HSE06 run on Co9ThSi2 (space group #141), neutral vacant silicon site (VSi), simulation box of 24 atoms finished: near-Fermi-level density of states (DOS, window half-width ≈ 0.4 eV) = 0.363 states/eV per atom, spin polarization around the Fermi energy = -10.96 %, cell spin magnetic moment = 30.08 μ_B, maximum local spin moment = 1.990 μ_B
r2SCAN run on AlPd6Ba2B (space group #12), neutral vacant palladium site (VPd), simulation box of 30 atoms finished: near-Fermi-level density of states (DOS, window half-width ≈ 0.4 eV) = 0.384 states/eV per atom
PBEsol run on Ru3Ca2O8 (space group #12) (remark: doubtful) finished: arithmetic mean of the Voigt and Reuss shear moduli = 50.59 GPa, Hill-averaged Young's modulus = 136.2 GPa, Poisson's ratio from the Hill-averaged bulk and shear moduli = 0.345, longitudinal sound speed in the polycrystalline material = 6.307 km/s, shear sound speed (polycrystalline) = 3.064 km/s, elastic-constant Debye temperature T_D = 446.2 K
r2SCAN run on Hf2ZrS (space group #63) finished: K_0 = 131 GPa
TASK run on MgCaP (space group #139), (100) facet, 4.1 Å thick finished: IP = 2.9 eV
optPBE-vdW run on PdPtTe2Se2 (space group #7), (010) facet, 6.5 Å thick finished: conduction band minimum below the vacuum level = 4.9 eV
r2SCAN+rVV10 run on MnCuSn2S6 (space group Pm) (remark: doubtful: it includes the strain energy of another functional's geometry) finished: alloy formation enthalpy from the P21/m parent compounds CuSnS3 and MnSnS3 = -24.29 meV/atom
HSE06 run on SnAu3Ag (space group #15), neutral vacant silver site (VAg), simulation box of 30 atoms finished: near-Fermi-level density of states (DOS, window half-width ≈ 0.4 eV) = 0.252 states/eV per atom